Computed values

Compound  System  Method  Remark  Highest thermodynamically stable charge state [e]  Minimum stable charge q<sub>min</sub> [e]
ZnTe  F at the Te position (F<sub>Te</sub>)  r2SCAN+rVV10 with HSE06 band edges  this method missed its lab check  1  -1